Calculated properties

## AlN (P63mc), wurtzite structure, under a constant hydrostatic tension of 2 GPa, in shear on (0001) along [1-100], other stresses relaxed, stress and strain counted from the hydrostatic state
HSE06 on r2SCAN geometries results
remark: not checked against measurements
estimated ideal shear strength (ISS) at the peak strain from r2SCAN: 21.9 GPa

## Si (No. 227), ordered substitutional alloy with Zn occupying 1/16 of the Si sites, Si₁₅Zn (F4̄3m), uncharged cell, pure shear stress on (111) along [112̄], other stresses zero
DFT-PBEsol results
remark: not checked against measurements; earlier instabilities weren't tested
τ_ideal (true shear stress, first peak): 5.65 GPa
critical engineering shear strain at the stress peak: 28 %
relative change in ideal shear strength τ_max vs. the pure host: -15.7 %